First-principles data

gaseous TePhCl, name: chloro(phenyl)tellurium
functional: ωB97X-D3(BJ)
centre-to-ligand Te–C distance: 2.086 Å
Te–Cl distance: 2.335 Å
C–Te–Cl valence angle: 96 deg